Calculated properties

When the Al–N complex (Al_Sn–N_O) in tetragonal rutile tin dioxide (charge -1, spin 1/2, about C2v symmetry, nucleus: Sn with 6 O at 2.04 to 2.07 Å, 4.78 Å from the atom with the most spin) is calculated with HSE06 (remark: the isotropic part lacks core polarization), the principal ¹¹⁹Sn hyperfine value (smallest in size) is 30.8 MHz, the principal ¹¹⁹Sn hyperfine value (middle in size) is 30.9 MHz and the principal ¹¹⁹Sn hyperfine value (largest in size) is 33.2 MHz.